Calculated properties

Task: estimate the TASK on r²SCAN geometries result for MgZnO2:Ge (Pmc2₁, No. 26) with Ge substituting for 3.12% of the Mg (6.6×10²⁰ cm⁻³) (long-range-ordered alloy, regularly spaced neutral dopants, constrained to the pristine r2SCAN cell, no SO coupling) (remark: not checked against measurements).
Answer: calculated centroid of the lowest in-gap impurity band above the VBM 0.28 eV, calculated bottom of the lowest impurity band in the gap, above the valence band edge 0.19 eV, calculated EIB,top − E_VBM for the lowest in-gap impurity band 0.38 eV, filling of the lowest impurity band in the gap 100 %, share on Ge of the lowest impurity band in the gap 0.0 % and Ge-neighbor share of the lowest in-gap impurity band 23 %